At the LDA level, nickel gallium phosphide (NiGaP) (F-43m, #216) (constrained to the NiAlP lattice) shows a lowest zone-center optical phonon frequency (negative if imaginary) of 246.0 cm-1.
According to HSE06, the Cd-Pd-Cu compound CdPd2Cu (Fm-3m, #225) (constrained to the ZnPd2Cu lattice) has a calculated band gap of 0.00 eV.
At the PBEsol level, lithium gallium iodide (Li3GaI4) (I4/mmm, #139) shows an orientationally averaged electronic relative permittivity εr,∞ of 6.175 and a direction-averaged n(0) of 2.485.
At the HSE06 level, Zn3Ca2S4Se (I-4m2, #119) shows a V/N of 24.5 Å3/atom.
According to r2SCAN+SOC, ordered Hf0.5Zr1.5Ag (P4mm, #99) has an enthalpy of formation of -0.11 eV/atom.
At the PBEsol level, ordered TiSi0.5Ge1.5 (Amm2, #38) shows a near-Fermi-level density of states (DOS, window half-width ≈ 0.2 eV) of 0.857 states/eV per atom, a Drude ħω_p (rms average over x, y and z) of 5.512 eV and a ρ × λ (directional average) of 8.313 10⁻¹⁶ Ω m².
At the PET-OMAD-S (machine-learned potential) level, Y6AlGaSe4 (C2/m) (+0.5% biaxial strain in the (001) plane) (remark: without LO-TO splitting) shows a maximum zone-center phonon frequency (no LO-TO splitting) of 293 cm-1.
At the PBEsol level, YRa2SbO6 (Immm, #71) (constrained to the Ra2YBiO6 lattice) shows a lowest zone-center optical phonon frequency (negative if imaginary) of 75.25 cm-1, an orientationally averaged electronic relative permittivity εr,∞ of 4.456 and a direction-averaged n(0) of 2.111.